DFT results

transition-state theory on rev-vdW-DF2//r2SCAN+rVV10 gives the reaction [O]* + Mo(NtBu)2(NMe2)2 → NMe2* + [O]Mo(NtBu)2(NMe2) (Mo(NtBu)2(NMe2)2 = bis(tert-butylimido)bis(dimethylamido)molybdenum) at a full inhibitor layer of acetic acid (bound by AcOH → C2H3O* + O* + ½ H2; 3.9 per nm²) on Mo(110) (clean surface) (10 Pa gas pressure, 1.54 nm² cell) (remark: not checked against measurements; no saddle was found; the products lie above the transition state; with estimated vibrations) a log10(r_net / s⁻¹) per site at 150 °C, competing reactions neglected of -29.2, a log10(r_net / s⁻¹) per site at 250 °C, competing reactions neglected of -23.2 and a log10(r_net / s⁻¹) per site at 350 °C, competing reactions neglected of -19.1.
HSE06-D3(BJ)//r2SCAN+rVV10 gives the reaction Mn(py)* + pyridine(g) → Mn(py)2* (py = pyridine) at a top Mn atom (originally bonded to 5 Cl) on MnCl₂(101̄4) facet (A = 1.58 nm² per surface cell) (remark: not checked against measurements; a state may be metastable) a ligand uptake energy (negative = exothermic) of -0.50 eV.